Computed values

HSE06 run on orthorhombic NaF2 [Pnnm] finished: E_f = -1.80 eV per atom